| Compound | Space group | Theory | Result |
|---|---|---|---|
| orthorhombic La3IrZn | Fmmm, orthorhombic | r2SCAN | Fermi-level DOS projected onto La 5d orbitals (per eV per La atom) 0.89; Fermi-level DOS projected onto La 4f orbitals (per eV per La atom) 0.11; Fermi-level DOS projected onto Ir 5d orbitals (per eV per Ir atom) 0.39; Fermi-level DOS projected onto Zn 3d orbitals (per eV per Zn atom) 0.013 |
| CaZnVF6 | P-31c | r²SCAN+U | single-crystal elastic constant C11 129 GPa; single-crystal elastic constant C12 73.1 GPa; single-crystal elastic constant C13 67.6 GPa; single-crystal elastic constant C33 84.6 GPa; single-crystal elastic constant C44 44.0 GPa; single-crystal elastic constant C15 6.6 GPa |